When GdIrCu in Imma, orthorhombic is calculated with DFT-r2SCAN, the calculated energy gap including spin-orbit interaction is 0.00 eV.

We ran DFT-r2SCAN on K<sub>4</sub>CoIr<sub>3</sub>S<sub>8</sub> in R-3m, rhombohedral and found that its calculated energy gap including spin-orbit interaction is 0.94 eV.

We ran DFT-r2SCAN on Pd<sub>8</sub>AuSi<sub>2</sub> in Immm, orthorhombic and found that its calculated energy gap including spin-orbit interaction is 0.00 eV.

We ran DFT-r2SCAN on Ni6Sn2B in Fm-3m and found that its calculated energy gap including spin-orbit interaction is 0.00 eV.

When Sr<sub>2</sub>PdPt<sub>3</sub>Sb<sub>4</sub> in P-4m2, tetragonal is calculated with DFT-HSE06, the calculated energy gap including spin-orbit interaction is 0.00 eV.

When HfTaGa in Fmmm, orthorhombic is calculated with DFT-r2SCAN, the calculated energy gap including spin-orbit interaction is 0.00 eV.

We ran DFT-r2SCAN on Co<sub>14</sub>NiPt in Amm2, orthorhombic and found that its calculated energy gap including spin-orbit interaction is 0.00 eV.

We ran DFT-r2SCAN on Th5Ge4As in I4/m and found that its calculated energy gap including spin-orbit interaction is 0.00 eV.